Simulation summary

- Ti<sub>7</sub>N (R-3, No. 148): r²SCAN calculated density 4.62 g cm⁻³, formation energy with respect to competing phases 88 meV/atom, E<sub>coh</sub> 5.16 eV atom⁻¹, total DOS at the Fermi energy 1.02 per eV per atom
- Re<sub>8</sub>CuAl<sub>5</sub> (P4/mmm, No. 123): r²SCAN calculated density 14.30 g cm⁻³, formation energy with respect to competing phases 9 meV/atom, E<sub>coh</sub> 6.17 eV atom⁻¹, total DOS at the Fermi energy 0.41 per eV per atom